DFT results

Calculations on SrCaNI [P-3m1] (biaxial ε_∥ = -1%, (0001) plane) with DFT-HSE06 yield a theoretical band gap of 3.09 eV. With DFT-r2SCAN, we obtain for Ag3Cl2At [Imm2] (remark: doubtful) a mean electronic relative permittivity of 4.435 and a long-wavelength refractive index (mean over directions) of 2.106.